[Boltzmann equation in PBEsol, with Ag's mass set to 6.9] AgAlTe2 (I-42d, tetragonal), temperature: 300, grain: 20, mass of: Ag, mass: 6.9: share of the lattice thermal conductivity that is tunnelling between modes at 300 K by the Boltzmann equation in PBEsol, with one element's mass changed = 1.76 %, share of the heat-carrying phonons' scattering that is by four-phonon collisions at 300 K by the Boltzmann equation in PBEsol, with one element's mass changed = 24.9 %, free path beyond which half of the heat is carried at 300 K by the Boltzmann equation in PBEsol, with one element's mass changed = 82.3 nm, lattice thermal conductivity along a at 300 K by the Boltzmann equation in PBEsol, with one element's mass changed = 5.27 W/(m K), lattice thermal conductivity along b at 300 K by the Boltzmann equation in PBEsol, with one element's mass changed = 5.27 W/(m K), lattice thermal conductivity along c at 300 K by the Boltzmann equation in PBEsol, with one element's mass changed = 4.48 W/(m K)